DFT results

| Formula | Symmetry | Functional | Remark | Energy relative to the composition-weighted average of CsMgCl3 and RbMgCl3 in their P63/mmc forms [meV per atom] |
|---|---|---|---|---|
| CsRbMg2Cl6 | P-6m2 | DFT (PBEsol) | doubtful: it includes the strain energy of another functional's geometry | 1.344 |